First-principles data

Crystal	Space group	Theory	Result
monoclinic MnCl2F	C2/m, monoclinic	r2SCAN+U	electron effective mass at 30° from the c axis 0.47 m₀; electron effective mass along the b axis 1.2 m₀; electron mass 25° off the [101] direction 1.5 m₀
orthorhombic C6H5AgN2S	P2_12_12_1, orthorhombic	r2SCAN+rVV10	4d-projected electron count per Ag site in the occupied bands 9.8; centroid of the occupied Ag 4d PDOS (E_VBM = 0) -2.53 eV; 2p-projected electron count per C site in the occupied bands 2.7; centroid of the occupied C 2p PDOS (E_VBM = 0) -5.73 eV; 2p-projected electron count per N site in the occupied bands 3.7; centroid of the occupied N 2p PDOS (E_VBM = 0) -4.69 eV